{"formula": "Sn5Ge3", "sg": "Cm", "case": "+1% uniaxial strain along [010]", "xc": "PET-OMat-S (machine-learned potential)", "volume [Å³/atom]": 31.9}